PBE+D3(BJ) gives S7Se3Sn5 in #156 (P3m1-ordered, unlike-pair fraction 30%) a formation energy of -0.5 eV/atom.
PBE+D4 predicts that AsBInSb in #25 has a formation energy of 0.3 eV/atom.
rSCAN predicts that VPtSi in F-43m has a formation energy of -0.5 eV/atom.
PET-OMAD-S (machine-learned potential) predicts that a nanosheet of Mo3S4Se4W has a formation energy of -0.8 eV/atom.
rSCAN gives CMo2NTi2 in #65 (remark: doubtful: it includes the strain energy of another functional's geometry) a formation energy of -0.8 eV/atom.
rev-vdW-DF2 gives AlB3N4 in #44 a formation energy of -1.0 eV/atom.
PBE gives Mn5NiP4 in Cmc21 a formation energy of -0.5 eV/atom.
PBE predicts that Li6MoO6 in #148 has a formation energy of -2.0 eV/atom.
LAK gives Al2GaN2Sb in #4 (remark: doubtful: it includes the strain energy of another functional's geometry) a formation energy of -0.5 eV/atom.
PBEsol gives MgCuO2 in Pmn21 a formation energy of -1.5 eV/atom.
r2SCAN predicts that Al2B2N3Sb in Cm (remark: doubtful: it includes the strain energy of another functional's geometry) has a formation energy of -0.6 eV/atom.
PBE predicts that AlMo2 in #225 (remark: doubtful: it includes the strain energy of another functional's geometry) has a formation energy of 0.9 eV/atom.